| Formula | Symmetry | System | Theory | Remark | ΔE_f [eV atom⁻¹] | experiment |
|---|---|---|---|---|---|---|
| PTeS2 | P1, triclinic | - | PET-OMat-S (machine-learned potential) | - | -0.06 | - |
| TiNbAl2 | P4/mmm, tetragonal | superlattice period 3 + 3 | PET-OMat-S (machine-learned potential) | - | -0.35 | - |
| Co2CuAl2 | I4mm | - | PET-OMat-S (machine-learned potential) | - | -0.36 | - |
| magnesium titanate (MgTiO3) | Cmcm, orthorhombic | - | SevenNet-0 (machine-learned potential) | - | -2.88 | MgTiO3 (geikielite, R-3): formation enthalpy = -375.8 kcal/mol |
| Y4PdAuPb2 | Pm, monoclinic | superlattice period 1 + 1 | OFR2 | doubtful: it includes the strain energy of another functional's geometry | -0.77 | - |
| MnMoIr6 | P-3m1, trigonal | superlattice period 2 + 2 | DFT (PBEsol) | - | -0.24 | - |
| TaPt2 | Cmcm | - | MS2 | doubtful: it includes the strain energy of another functional's geometry | -0.74 | - |
| Ti6MoFe | Pm-3, cubic | - | DFT (PBEsol) | - | 0.02 | - |